amorphous phase of InGaZnO4, reaction Ga-O + NH3 → Ga-NH2 + H-O of one molecule with one Ga-O bond, breaking one 1.85 Å bond picked to give a low-energy product, where the target Ga has 5 bonds to O and the outgoing O has 1 to Ga and 2 to In, the breaking one meeting the others at 97° and 150°
functional: PBE0-D3(BJ) on r2SCAN+rVV10 geometries
remark: a learned potential made the glass; the attacked bond doesn't fully break
calculated zone-center band gap of the transition-state supercell: 3.34 eV
calculated HOMO–LUMO gap of the product cell at Γ: 3.41 eV